First-principles data

Task: estimate the HSE06 result for O_i near the a-Al$_{2}$O$_{3}$/a-InGaZnO$_{4}$ interface (z = 5.0 Å into a-Al$_{2}$O$_{3}$ (z = 0 at interface 2), bonding neighbors: q = 0, 2 Al + 1 O, and q = -2, 3 Al) (remark: one site in one model; this method missed its lab check).
Answer: isotropic O-17 hyperfine coupling constant of the atom with the largest spin density, charge state -1 -71.4 MHz

Task: estimate the ωB97M-V/C-PCM//B3LYP-D4 result for the aqueous cleavage of the Si-H bond of Si(AsH2)(SiH3)(OH)-H (a cluster model of silicon with arsenic) by HF2⁻ (3 further explicit waters, etchant at 1 mol/L, associative path) (remark: this method missed its lab check; the change with temperature is unreliable).
Answer: log10 of the per-bond transition state theory rate in s⁻¹ at 80 °C in 1 M etchant 3.0

Q: What does PBEsol ΔSCF on r2SCAN geometries give for the Ge$_\text{Si}$–F$_\text{i}$ center in Si (charge +1, atom: Si with 1 F at 1.75 Å, 2 Si at 2.32 Å and 1 Ge at 2.36 Å, 1.7 Å from the defect) (remark: such values missed their lab check; one k-point can split like atoms by about 0.3 eV; the frozen core may make Si's shifts 10 to 20% too large)?
A: The Si 2p core-level shift (CLS) referenced to the ideal bulk crystal is 1.44 eV.

Q: What does LAK on r2SCAN geometries give for an O atom (bonded to 1 In and 3 Zn; 2.75 Å from the defect) at an O vacancy holding two H (charge 0; as two H on metals; the missing O was bonded to 4 Zn; nearest metals Zn at 1.9 Å, Zn at 2.0 Å, Zn at 2.1 Å, Zn at 2.1 Å and Zn at 3.7 Å) in amorphous In-Ga-Zn oxide (In:Ga:Zn = 1:1:4) (remark: such values missed their lab check; a learned potential made the glass; includes a lasting rearrangement of the glass)?
A: The NQCC C_Q for ¹⁷O is 2.16 MHz.